{"compound": "RbBeF3", "space_group": "P212121", "system": "(001) surface, 18.8 Å film", "method": "r²SCAN+D3(BJ)", "calculated smallest direct gap [eV]": 7.540}